Computed values

compound; space group; functional; result
CaFe2P2; I4/mmm; DFT (PBEsol); "modulus of elasticity in shear 96 GPa; elastic modulus 225 GPa"
Zn2Ti3O8; P63mc; HSE06 hybrid DFT; theoretical bandgap 4.04 eV
Ba2GeSiN4; Cmc21; r2SCAN meta-GGA; "mass density 5.64 g/cc; signed distance to the hull of all other phases (positive above) 10 meV/atom; atomisation energy per atom 4.99 eV per atom"
SnAs2O5; Pbcn; r2SCAN meta-GGA; average volume per atom 13.8 Å3/atom